First-principles data

formula & case & method & result \\
\hline
S-modified Mo(110) (4.8 S nm⁻² added to the bare surface) & recoil ejection of Mo from the surface, kick along the outward normal to the Mo atom, which has 10 Mo-Mo and 1 Mo-S bonds to the surface and lies 1.83 Å below the highest atom, 0.84 nm² cell at 0 K, one trajectory after a recoil of 7.765 eV & r2SCAN molecular dynamics & molybdenum height increase Δh at 129.74 fs 3.51 angstrom; molybdenum height increase Δh at 163.71 fs 4.02 angstrom; molybdenum height increase Δh at 206.18 fs 4.52 angstrom; molybdenum height increase Δh at 261.39 fs 5.02 angstrom; molybdenum height increase Δh at 329.33 fs 5.51 angstrom \\
bare β-Mo2N(001) & recoil ejection of Mo from the surface, kick along the outward normal to the Mo atom, which has 2 Mo-N bonds to the surface and lies 0.43 Å below the highest atom, 1.44 nm² cell at 0 K, one trajectory after a recoil of 7.835 eV & r2SCAN molecular dynamics & molybdenum height increase Δh at 162.01 fs 3.53 angstrom; molybdenum height increase Δh at 206.92 fs 4.02 angstrom \\